PBE+D3(BJ) gives ordered Mo<sub>0.5</sub>W<sub>0.5</sub>S<sub>2</sub> (C2/m) (+1% biaxial strain in the (100) plane) (remark: doubtful) an average electron effective mass of 0.62 m0.

LAK predicts that ordered Tl<sub>3</sub>Si<sub>0.5</sub>Ge<sub>0.5</sub>F<sub>7</sub> (Cmmm) (at 3 GPa) has an average electron effective mass of 0.49 m0.

vdW-DF2 predicts that ordered WS<sub>1.75</sub>Te<sub>0.25</sub> (Cm) (+1.6% uniaxial strain along [100], other dimensions held) has an average electron effective mass of 0.68 m0.

DFT (PBEsol) gives H2Mg2SiO5 (Imm2) (+2% biaxial strain in the (001) plane, other dimensions held) an average electron effective mass of 0.46 m0.

DFT (PBEsol) predicts that a sheet of GeSn2S3Se3 has an average electron effective mass of 0.30 m0.

DFT (PBEsol) predicts that ordered Ca<sub>3</sub>AsCl<sub>1.5</sub>Br<sub>1.5</sub> (Pmmm) (-3% biaxial strain in the (001) plane) has an average electron effective mass of 0.35 m0.

DFT (PBEsol) gives InGaMgO4 (R3m) (+1% uniaxial strain along [0001]) an average electron effective mass of 0.24 m0.

r2SCAN meta-GGA gives arsenopyrite FeAsS an average electron effective mass of 2.45 m0.